DFT results

DFT-PBEsol predicts that a Nb-on-Hf substitution in HfTa5N6 in P-3m1 (1 in 4) has a near-Fermi-level density of states (DOS, window half-width ≈ 0.4 eV) of 0.280 states/eV per atom.

PET-OMat-S (machine-learned potential) gives a neutral Ta vacancy in TiTaNbCo9 in P4mm (48-atom cell, from the pure elements) a defect formation energy of 4.01 eV.

DFT (r2SCAN) gives the CaZnIn4(110) surface in Cmcm (13.0 Å film) a work function of 3.64 eV.

hybrid DFT (HSE06) gives a neutral H vacancy in H2ZnSO5 in C2/c (36-atom cell) a mean outward relaxation of the nearest neighbours around the defect of -0.018 Å and a largest host-atom relaxation distance of 0.768 Å.

DD-PBE0 gives GaAl5PAs5 in Pmm2 a computed widest band gap in the vicinity of the Fermi level of 1.963 eV and a computed energy separation between the highest filled and lowest empty states of 1.963 eV.

PBEsol+DMFT gives Sr2FePbO6 in P21/c (remark: not the ground state) a largest paramagnetic-state d-shell local moment at long times of 3.785 μ_B and a largest instantaneous d-electron local moment of 3.924 μ_B.

DFT-PBEsol gives the (11-20) surface of Ir3Ni in P-6m2 (5.4 Å film) a near-Fermi-level density of states (DOS, window half-width ≈ 0.2 eV) of 1.701 states/eV per atom, a spin polarization near the Fermi level of -13.03 % and a maximum local spin moment of 0.370 μ_B.

AM05 gives Zr4Ti2Ge3 in Amm2 a near-Fermi-level density of states (DOS, window half-width ≈ 0.4 eV) of 0.787 states/eV per atom.

r²SCAN-L predicts that PdNb2Te6 in C2/m has a computed band gap of 0.00 eV.

HSE06+D3(BJ) gives a two-dimensional (2D) nanosheet of V2Sn3Se10 in C2/m (1 layer) a maximum local spin moment of 1.446 μ_B.

PET-OMat-S (machine-learned potential) gives a neutral Li vacancy in cubic Li2S (48-atom cell, S-rich) a defect formation energy of 0.51 eV.

DFT (r2SCAN) predicts that AgCuGa4 in P4/mmm has a near-Fermi-level density of states (DOS, window half-width ≈ 0.4 eV) of 0.285 states/eV per atom.

hybrid DFT (HSE06) predicts that the (001) surface of LaCrS3 in Pnma (6.5 Å film) has a surface energy per unit area of 0.80 J m⁻².

vdW-DF gives a neutral Al vacancy (site 1 of 2) in Al2B4N5As in Cm (24-atom cell, from the pure elements) (remark: doubtful: it includes the strain energy of another functional's geometry) a defect formation energy of 3.63 eV.

DFT (r2SCAN) predicts that NiCuTe in F-43m has a near-Fermi-level density of states (DOS, window half-width ≈ 0.2 eV) of 0.492 states/eV per atom and an average Fermi velocity of 6.302 10⁵ m/s.

vdW-DF3-opt1 predicts that TaPtSe3Te in Cm (remark: doubtful: it includes the strain energy of another functional's geometry) has an enthalpy of formation of -0.48 eV/atom.

DFT-PBEsol predicts that Be2GeSiP4 in I-4 has a computed band gap of 0.70 eV.

r²SCAN+SOC predicts that a neutral C-on-Si antisite (site 1 of 2) in NbTi2Si2C5 in P3m1 (30-atom cell) has a near-Fermi-level density of states (DOS, window half-width ≈ 0.4 eV) of 0.274 states/eV per atom.

DFT (LDA) gives the TiV6Mn2(100) surface in C2/m (17.6 Å film) a near-Fermi-level density of states (DOS, window half-width ≈ 0.2 eV) of 1.158 states/eV per atom.

DFT (r2SCAN) predicts that neutral Cd on the Hg site (site 2 of 2) in CdHg2Zn3Te6 in Cm (36-atom cell) has a computed widest band gap in the vicinity of the Fermi level of 0.824 eV and a computed energy separation between the highest filled and lowest empty states of 0.824 eV.

SevenNet-l3i5+D3(BJ) (machine-learned potential) predicts that SrMg2I6 in C2/m has an enthalpy of formation of -1.55 eV/atom.

DFT (r2SCAN) predicts that the (001) surface of Hf2Co3Si4 in P21/c (9.6 Å film) has an average nearest-neighbor distance of 2.346 Å, a distance between the top and bottom atomic planes of the slab of 8.990 Å and a minimum atomic pair distance r_min of 2.216 Å.

DFT (r2SCAN) gives Co6Si3Ge in Cm a density of 7.332 g/cm3, an average nearest-neighbor distance of 2.270 Å, a lattice parameter a of 11.45 Å, a b lattice parameter of 3.764 Å, a cell parameter along the c axis of 6.524 Å and a conventional unit-cell parameter β of 124.7 deg.

PET-OMat-S (machine-learned potential) gives the Mg6PtAg2(10-10) surface in P-3m1 (16.2 Å film) (remark: doubtful: the cells may differ in a second way, such as a distortion that only some of them made, so their differences needn't come from the stated change) a surface energy per unit area of 0.78 J m⁻².